r2SCAN run on scandium platinum silicide (ScPt2Si3) [C2/m] finished: states at the Fermi level per eV per atom of its element (Sc 3d) = 0.43, states at the Fermi level per eV per atom of its element (Pt 5d) = 0.092, states at the Fermi level per eV per atom of its element (Si 3p) = 0.16